r2SCAN meta-GGA gives orthorhombic ZrPdAs in Pnma, No. 62 a density of 8.79 g/cm³, an energy above competing phases of 34 meV/atom, a cohesive energy of 5.22 eV/atom and a states at Fermi level of 0.46 per eV per atom.
Experimentally, PbTiO3 (P4mm) has an electronic permittivity of 7 (300 K). r2SCAN+rVV10 with independent particles and HSE06's gap gives rhombohedral PbTiO3 in R3m, No. 160 (gap: HSE06, wavelength: 589, thickness: 500) an electronic permittivity by independent particles of 6.27.
r2SCAN meta-GGA gives hexagonal SrTlIn in P6_3mc, No. 186 (wavelength: 275, thickness: 10) a least plasma energy over polarisations of 1.54 eV, a reflectance at 275 nm of 60 %, a plasmonic quality −ε1/ε2 at 275 nm of 1.03, a lightness L* of 87, a redness a* of -1 and a yellowness b* of 3.
As measured, Li3GaN2 (Ia-3) has a band gap of 4.15 eV (cubic) and a density of 3.35 g/cm³ (cubic, experimental, not X-ray density). HSE06 hybrid DFT gives cubic Li3GaN2 in Ia-3, No. 206 a calculated least direct gap of 3.78 eV, a density of 3.63 g/cm³ and an energy above competing phases of -144 meV/atom.
r2SCAN meta-GGA predicts that monoclinic LiLa2SbO6 in C2/m, No. 12 has a static permittivity of 23.
r2SCAN+rVV10, averaged at 300 K gives BaPb4S5 in I4/m a mean hole mass of 0.48 mₑ.
DFT (PBEsol) gives BaPdSn3 in I4mm a logarithmic mean energy of the phonons that couple of 10.2 meV and a product of λ and the phonons' mean square energy of 50 meV².
r2SCAN meta-GGA gives trigonal CuZr3Te6 in P31m, No. 157 (no spin) a density of 6.36 g/cm³, a cohesive energy of 4.37 eV/atom and a states at Fermi level of 0.317 per eV per atom.
rev-vdW-DF2 predicts that rhombohedral Rb4Cl in R-3m, No. 166 has a net moment of 0.0 μB/atom.
r2SCAN meta-GGA predicts that orthorhombic Na2RuONCl5 in Pmn2_1, No. 31 has a net moment of 0.0 μB/atom.
r2SCAN meta-GGA gives hexagonal CaPt2Zn3 in P6/mmm, No. 191 a density of 9.99 g/cm³, an energy above competing phases of 24 meV/atom, a cohesive energy of 3.68 eV/atom and a states at Fermi level of 0.33 per eV per atom.
a calculation of effective masses (r2SCAN on HSE06's structure, without spin-orbit coupling) predicts that chalcopyrite AgAlSe2 has a hole mass in the lightest direction of 1.11 mₑ, a hole mass in the heaviest direction of 1.49 mₑ, a holes' distance to the next band at their edge of 0.26 eV, an electrons' least distance to the next band, among the states near their edge of 1.09 eV, a holes' least distance to the next band, among the states near their edge of 0.19 eV and a mean mass of the heavier carrier in r2SCAN of 1.34 mₑ.
r2SCAN meta-GGA predicts that tetragonal ordered In0.5Ga0.25Al0.25P in I-4, No. 82 has a density of 4.09 g/cm³, an energy above competing phases of 7 meV/atom and a cohesive energy of 3.60 eV/atom.
r2SCAN meta-GGA predicts that tetragonal ordered Hf0.5Zr0.5O2 in I-4m2, No. 119 has a largest coupling of a longitudinal thickness vibration of 0.0 %, a largest longitudinal piezoelectric strain coefficient of 1.0 pC/N, a largest longitudinal piezoelectric stress coefficient of 0.05 C/m², a largest transverse coefficient e31,f of a clamped film of 0.09 C/m², a largest longitudinal piezoelectric voltage coefficient of 7.8 mV m/N and a largest harvesting figure e31,f²/ε of 0.1 GPa.
HSE06 with spin-orbit coupling gives PbBi6Te10 in R-3m a valley splitting of the valence edge in HSE06 of 0.000 meV.
r2SCAN, for one domain at 0 K gives orthorhombic NaOH in Pmn2_1, No. 31 a size of the longitudinal piezoelectric coefficient d along c of 28.3 pC/N.
r2SCAN+rVV10 predicts that tetragonal CaCuBeSi2 in I-4m2, No. 119 has a net moment of 0.0 μB/atom.
r2SCAN+rVV10 gives tetragonal Nb4NiP in I422, No. 97 an energy of formation of -0.6 eV/atom.
DFT (PBEsol) predicts that tetragonal CaIr2BeSi in I4mm, No. 107 has a density of 9.76 g/cm³ and a states at Fermi level of 0.18 per eV per atom.
r2SCAN+U predicts that trigonal NaMnIO6 in P312, No. 149 has a density-of-states mass of the electrons of 0.73 mₑ, an electrons' least distance to the next band, among the states near their edge of 1.17 eV, an electron mass in the lightest direction of 0.72 mₑ, an electron mass in the heaviest direction of 3.65 mₑ, an electrons' distance to the next band at their edge of 1.28 eV and a density-of-states mass of the holes of 5.68 mₑ.
r2SCAN meta-GGA predicts that HgZrV2O8 in I-4 has a bulk modulus of 162 GPa.
r2SCAN meta-GGA predicts that rhombohedral Ra4AuHg2Tl in R-3m, No. 166 has a density of 9.15 g/cm³, an energy above competing phases of 17 meV/atom, a cohesive energy of 2.06 eV/atom and a states at Fermi level of 0.67 per eV per atom.
HSE06+D3 gives Zn2P2Se6 in C2/m a volume of 22 Å³/atom.
r2SCAN with spin-orbit coupling gives Ga2GeTe in I-42d a share of the conduction edge's spins on one axis in r2SCAN of 50 %, an overall share of the conduction edge's spins on one axis in r2SCAN of 50 % and a valley splitting of the valence edge in r2SCAN of 0.000 meV.